First-principles data

Task: estimate the r2SCAN meta-GGA result for ScRhCuSn (space group F-43m).
Answer: CIELAB lightness L* 71, CIE 1976 a* coordinate 8, yellowness (b*) 1 and C*$_{ab}$ 8